Calculated properties

NaFeAlH6 (P312), neutral interstitial O atom, 72-atom cell, from the pure elements
functional: r2SCAN+rVV10
defect formation energy: -1.73 eV

MgIn4Ga4 (I4/mmm), neutral In antisite on the Ga site, 27-atom cell, from the pure elements
functional: r2SCAN meta-GGA
defect formation energy: -0.21 eV